Crystal & Space group & Theory & Computed band gap E$_g$ [eV] \\
\hline
TaGa$_4$Zn$_8$Sb$_3$N$_{16}$ & P$\bar{4}$ & HSE06 & 2.23 \\